When adsorbed Co(CO)3(NO) on CoSi(100) (mixed Co/Si termination, N(CH3)2 precoverage 2.6 nm⁻²) (supercell area of 1.17 nm²) is calculated with rev-vdW-DF2 (remark: a pose with a barely broken bond is lower; an adsorbed state may be short-lived; it may split as it lands), the d_max(C-O) within the adsorbate is 1.18 Å, the d(Co–N) in the adsorbate is 1.86 Å and the d(N–O) in the adsorbate is 1.42 Å.
We ran rev-vdW-DF2 on Al(N(CH3)2)2(acac) adsorbed on Al-terminated Ni2Al3(10-11) (acac: acetylacetonate) and found that its d_max(C-O) within the adsorbate is 1.50 Å, its d_max(Al-N) within the adsorbate is 1.96 Å and its d_max(C-N) within the adsorbate is 1.49 Å.